Simulation summary

Q: What does r2SCAN give for RuNi3Si4 (space group Pm)?
A: The lightness in the CIE L*a*b* color space is 75, the CIE a* is -1, the color parameter b* is 4 and the C* (CIELAB color) is 4.

Task: estimate the r2SCAN result for Al5PtNiLa (space group Imm2).
Answer: lightness in the CIE L*a*b* color space 80, CIE a* -3, color parameter b* 1 and C* (CIELAB color) 3

Q: What does r2SCAN give for AlPt6Mo (space group P4/mmm)?
A: The lightness in the CIE L*a*b* color space is 83, the CIE a* is -1, the color parameter b* is -1 and the C* (CIELAB color) is 1.

Q: What does r2SCAN give for Mo4V3 (space group R-3)?
A: The lightness in the CIE L*a*b* color space is 82, the CIE a* is -2, the color parameter b* is 3 and the C* (CIELAB color) is 3.